Simulation summary

## F2 O1 Sn2 (C2/m), uniaxial [001] strain of -2.25%
DFT-LDA results
computed band gap: 2.35 eV